C₁₅H₉F₅N₂O₂ in P1̄ / r²SCAN with spin–orbit coupling / spin splitting of the valence band 0.00 meV / linear-in-k valence-band spin-splitting parameter 0.00 eV Å / spin splitting Δ_CB 0.00 meV / spin-splitting coefficient α_CB 0.00 eV Å
CoV₂Se₄ in C2/m / r2SCAN / stiffness coefficient c44 60.9 GPa / stiffness coefficient c55 47.9 GPa / stiffness coefficient c66 31.0 GPa / stiffness coefficient c15 -10.2 GPa / stiffness coefficient c25 7.0 GPa / stiffness coefficient c35 -1.4 GPa
Li₈Mn₄O₁₁ in P1 / HSE06 / calculated E_gap 3.32 eV
Pd₁₂Al₃Bi in P4/mmm / r2SCAN / plasma frequency ω_p 3.40 eV / rms Fermi velocity ⟨v_F²⟩^(1/2) 3.26 ×10⁵ m/s / product of resistivity and mean free path 16.9 ×10⁻¹⁶ Ω m² / lowest Drude plasma frequency 2.97 eV / maximum plasma energy ħω_p 3.60 eV / product of bulk resistivity and mean free path (ρ_0λ) along the optimal axis 15.3 ×10⁻¹⁶ Ω m²